bare amorphous InGaZnO4, surface Ga atom (bonded to 3 O, and to N of the adsorbate; 1.9 Å below the adsorbate-free surface's top heavy atom) beside intact adsorbed Ta(NMe2)5, coverage 0.86 per nm² by PBEsol ΔSCF on r²SCAN+rVV10 geometries (remark: its lab check passed, but had no case like this; one small patch, and a learned potential made the glass; partly dissociated, with a bond stretched by over 18%; at best metastable, as a reacted form is lower; a bond of the surface opens) => Ga 2p3/2 chemical shift referenced to the substrate's own Ga 2p3/2 line -0.18 eV